Relaxed structures from a DFT study of the gas-phase ligand exchange MoCl4 + GeH4 → MoHCl3 + GeH3Cl

They can include metastable forms and fragments. Learned potentials proposed many of the starting structures.

The products' complex (4 Cl, 1 Ge, 4 H and 1 Mo atoms, triplet), relaxed in ωB97X-D3(BJ):
10
pbc="F F F"
Mo -1.729 -0.177 -0.145
Cl -3.48 0.519 -1.36
Cl 0.393 -0.554 1.389
Cl -0.421 -1.073 -1.765
Cl -2.726 -1.207 1.59
Ge 2.069 0.177 0.167
H 1.504 1.318 -0.668
H 2.563 -1.02 -0.634
H 3.074 0.642 1.223
H -1.246 1.375 0.202
